Simulation summary

DFT (PBEsol) gives ZrTi5N6 (space group C2/m) a density of states within about 0.4 eV of the Fermi level of 0.400 states/eV per atom.